Calculated properties

When one impact of a neutral 25 eV Ar atom on Cl-exchanged α-quartz SiO₂(0001) (9.7 geminal silanols per nm², 9.7 OH→Cl exchanges per nm²) (incident along the surface normal, on a trajectory passing 1.93 Å from the Cl atom 0.7 Å above the top and 0.54 Å from the O atom 1.4 Å below the top, substrate at 0 K) is calculated with r2SCAN molecular dynamics (remark: not checked against measurements; a longer run might end differently; one trajectory, not a mean), the relaxed vertical depth of the Ar left in or on the host, below its highest atom, negative above is -3.2 Å, the distance from the Ar that stays to the nearest Cl atom (after relaxing) is 3.65 Å and the number of slab bonds broken and not re-formed between the remaining atoms after relaxation is 0.00.